DFT results

compound	space group	system	theory	result
Sc4Si3	P21/c	-	r2SCAN	volume 19.1 Å³ per atom
ScAsSe3	Pnma	no spin	r2SCAN+rVV10	formation energy -1.02 eV per atom
tetragonal Re3Ti5Sr8O24	No. 83	-	r2SCAN+U	density 6.42 g/cm³; energy above competing phases 15 meV/atom
orthorhombic VCa2O4	No. 61	-	r2SCAN+U	volume 12.1 Å³ per atom